DFT results

According to DFT (r2SCAN), TiNb6Pt (space group Amm2) has a permittivity at 633 nm (ε1) of -13 and a permittivity at 633 nm (ε2) of 26.
At the DFT (r2SCAN) level, TaCo2B (space group P21/c) shows a largest spin moment within a sphere of 1.21 μB and a best other order less best altermagnet of -11 meV per magnetic atom.
At the DFT (r2SCAN) level, Ba2Sr6RhPt (space group Fm-3m) shows an electrons per atom (filled shells, Ba 5p) of 6.0, a band centre from the Fermi level (filled shells, Ba 5p) of -14.98 eV, an electrons per atom (filled shells, Rh 4d) of 9.1, a band centre from the Fermi level (filled shells, Rh 4d) of -1.55 eV, an electrons per atom (filled shells, Pt 5d) of 9.6 and a band centre from the Fermi level (filled shells, Pt 5d) of -2.75 eV.
At the DFT (r2SCAN) level, La7Zn (space group Fm-3m) shows a mean Bader basin volume (La) of 32.9 Å³ and a mean Bader basin volume (Zn) of 33.6 Å³.
At the DFT (r2SCAN) level, Sc3CuAu2Zn3 (space group P-62m) shows an interband ε2 (0.5 eV) of 68, an interband ε2 (0.75 eV) of 45, an interband ε2 (1 eV) of 33, an interband ε2 (1.25 eV) of 20, an interband ε2 (1.5 eV) of 22 and an interband ε2 (2 eV) of 19.
According to DFT (r2SCAN), PtP2O7 (platinum(IV) pyrophosphate) (space group P-1) has a gap slope with pressure of 47.1 meV/GPa, a calculated gap slope with log volume of -3.08 eV, a calculated least direct gap slope with log volume of -2.76 eV and a hydrostatic bulk modulus of 65.4 GPa.
At the DFT (r2SCAN) level, the Mössbauer hyperfine parameters of 99Ru in Ru2AuGa3 (space group P4/mmm) shows an isomer shift against Ru metal (Ru) of -0.66 mm/s, a quadrupole coupling (Ru) of 0.04 mm/s, a field gradient Vzz (Ru) of 0.58 ×10²¹ V/m² and a field gradient's asymmetry (Ru) of 0.00.
At the r2SCAN+rVV10 level, Ba6BiP2Br3 (space group C2/m) shows an energy of formation of -1.79 eV per atom.